Computed values

## uncovered (110) face of tantalum, surface Ta atom (bonded to 10 Ta, and to N and 2 F of the adsorbate; 0.2 Å above the adsorbate-free surface's top heavy atom) beside reacted NF3 (split into N (on Ta) and 3 × F (on Ta)), coverage 0.81 per nm²
r2SCAN on r2SCAN+rVV10 geometries results
remark: other products may be lower
Ta Bader charge (ground state): 0.91 e
Bader charge of Ta with the core hole (hole charge included): 0.34 e